Calculated properties

Q: What does optB88-vdW//r²SCAN+rVV10 give for RuO4 adsorbed on SiO₂(101) (α-cristobalite, 4.9 single SiOH/nm²) (1.63 nm² cell) (remark: not checked against measurements)?
A: The molecular adsorption energy (negative if bound) is -0.48 eV.

Q: What does r2SCAN give for a Zn atom (bonded to 3 O; to 4 O without the defect; 2.28 Å from the defect) at an O vacancy (charge +2; the missing O was bonded to 1 In and 3 Zn; nearest metals In at 2.0 Å, Zn at 2.0 Å, Zn at 2.3 Å, Zn at 3.1 Å and Zn at 3.2 Å) in a-InGaZnO₄ (low density, 4.75 g/cc) (remark: not checked against measurements; a learned potential made the glass; without the cell's charged background, about 0.2 eV higher per unit of positive charge; with the core hole its sign may differ)?
A: The initial-state Zn 1s core-level shift (CLS) from the mean Zn binding energy in the defect-free film is 1.14 eV and the initial-state contribution to the Zn 1s binding energy shift, referenced to the same atom with no defect present is 0.93 eV.

Task: estimate the harmonic transition-state theory on r²SCAN+rVV10//rev-vdW-DF2 result for W(CH₃)₃(CH)* → W(CH₃)₃* + CH* on W(110) (remark: the same calculation in rev-vdW-DF2 missed its lab check on barriers).
Answer: base-10 logarithm of the forward reaction rate constant in s⁻¹ at 200 °C 5.9, base-10 logarithm of the forward reaction rate constant in s⁻¹ at 300 °C 7.1, base-10 logarithm of the forward reaction rate constant in s⁻¹ at 400 °C 7.8 and log10 of the reverse rate coefficient in s⁻¹ per surface site at 300 °C, for unit coverages of the reacting species 4.3

Q: What does PBEsol ΔSCF on r²SCAN+rVV10 geometries give for a C atom (bonded to H, 2 C and Mg; C-C 1.41 to 1.42 Å, C-Mg 2.48 Å; one of 5 alike) of intact adsorbed MgCp2 on p(2×1)-O/Mo(110) (0.5 ML, threefold hollow) (coverage 0.89 per nm²) (remark: not checked against measurements; partly dissociated, with a bond stretched by over 18%)?
A: The core-level C 1s binding-energy shift (relative to C bonded to H, 2 C and Mg in gaseous MgCp2, after adding the adsorbate-free surface's work function) is -1.12 eV.

Task: estimate the RPBE ΔSCF on r²SCAN+rVV10 geometries result for a surface Ru atom (bonded to 6 Al and 4 Ru, and to Cl of the adsorbate; 0.1 Å above the adsorbate-free surface's top heavy atom; one of 2 alike) beside intact adsorbed SiMeCl3 on bare RuAl(110) (coverage 1.00 per nm²) (remark: its lab check passed, but had no case like this; at best metastable, as a reacted form is lower).
Answer: Ru 3d5/2 relative binding energy (substrate line set to zero) -0.01 eV

Task: estimate the optB88-vdW//rev-vdW-DF2 result for the reaction CH3CH(CH3)NCHCHNC(CH)CH3* → CH3C(CH)NCHCHNC(CH3)CH3* + H* on Al/Ni-terminated NiAl(110) (remark: the same calculation in rev-vdW-DF2 missed its lab check).
Answer: E_a from the adsorbed reactant 0.97 eV

Q: What does r²SCAN+rVV10 give for H2S adsorbed on bare C54-TiSi2(001) (coverage 0.64 per nm², intact) (remark: not checked against measurements; the thin slab distorts; the surface is metastable, as it has a lower form; at best metastable, as a reacted form is lower in r2SCAN+rVV10)?
A: The electronic adsorption energy ΔE_ads, exothermic negative is -0.92 eV.

Task: estimate the ωB97M(2)//PBE0-D3(BJ) result for the gas-phase reaction Al(CH3CH(CH2)CH3)2Cp → AlCp + CH3CH(CH3)CH2CH2CH(CH3)CH3 (remark: not checked against measurements).
Answer: reaction enthalpy at 298 K 20.8 kJ mol⁻¹

Q: What does ωB97M-V//ωB97X-D3(BJ) give for the dissociative attachment of a free electron to ClF₄ (gas phase, products ClF₃⁻ and F) (remark: not checked against measurements)?
A: The thermochemical threshold at 0 K is -2.95 eV.

Task: estimate the optB88-vdW//rev-vdW-DF2 result for Hf(HBr)(NH)Br on the Hf/N-terminated (100) surface of HfN (remark: the same calculation in rev-vdW-DF2 missed its lab check; the program warned about an electronic state).
Answer: formation energy ΔE_f with respect to solid hafnium and gaseous HBr, NH₃ and H₂ -4.08 eV

Task: estimate the HSE06 on r²SCAN+rVV10 geometries result for cerium-doped Hf₀.₅Zr₀.₅O₂ in the polar Pca2_1 phase, Ce on 6.25% of cation sites ((111) film at -3% biaxial strain, one quasi-random Hf15Zr15Ce2O64 cell) (remark: not checked against measurements).
Answer: calculated electronic band gap (counting any defect levels) 4.14 eV

Q: What does ωB97X-D3(BJ) give for gaseous Ti(MeCp)I3 (name: triiodo(methylcyclopentadienyl)titanium)?
A: The Ti Hirshfeld charge is 0.21 e, the Hirshfeld charge of the methylcyclopentadienyl group is 0.17 e and the partial charge per I atom (Hirshfeld) is -0.13 e.

Task: estimate the HSE06 on r²SCAN geometries result for a Ga atom (bonded to 4 O at 1.82 to 1.90 Å) in amorphous In-Ga-Zn oxide (In:Ga:Zn = 2:1:3) (defect-free, quenched sample 2) (remark: such values missed their lab check; a learned potential made the glass).
Answer: nuclear quadrupole coupling constant C_Q of ⁷¹Ga 19.5 MHz

Task: estimate the ωB97X-D3(BJ) result for gaseous HfCl3⁻ (singlet, anion of: hafnium trichloride).
Answer: distance from central Hf to ligand Cl 2.382 Å and Cl–Hf–Cl valence angle 120 deg

Q: What does HSE06-D3(BJ)//r²SCAN+rVV10 give for the etch step (*Ge)3GeF + HF(g) + HF(g) → (*Ge)2GeF2 + *GeH + HF(g) (HF breaking the Ge-Ge back bond, with a second HF as the proton's relay) on H/Ge(111) at a coverage of one H on every top-layer Ge atom (1.25 nm² cell) (remark: its k-points omit Γ, so the gap may be too wide)?
A: The calculated energy gap E_g of the thin slab with its surface states prior to the reaction is 1.82 eV, the pre-reaction highest occupied energy level of the slab with respect to vacuum is -5.18 eV, the slab conduction band minimum (CBM) including surface states, relative to vacuum, before reaction is -3.36 eV, the calculated energy gap E_g of the thin slab with its surface states at the transition state is 1.63 eV, the calculated gap between the highest occupied and lowest unoccupied levels of the thin slab, surface states included, after the step and loss of any gaseous product is 1.89 eV and the highest occupied energy level of the slab relative to vacuum after the reaction step and removal of any gaseous product is -5.39 eV.

Q: What does HISS give for N on O's site next to interstitial H in monoclinic HfO2 (P21/c) (on the O site with 3 Hf neighbours at a mean 2.08 Å, net spin 1 μB at charge +3 and 0 μB at charge +2, in a metastable form at charge +3) (remark: it has rearranged away from the named sites; one charge is never the lowest (negative U); the pair isn't bound at some charges; such values missed their lab check)?
A: The luminescence band width at 0 K for capture of an electron by the defect with charge +3 is 0.64 eV.